According to PET-OMat-S (machine-learned potential), W₄AlB (space group I422) has a maximum zone-centre phonon frequency ω_max of the modelled cell of 492.8 cm^-1 and an enthalpy of mixing ΔH_mix from the I4/mcm end members W₂B and W₂Al of 99.15 meV/atom.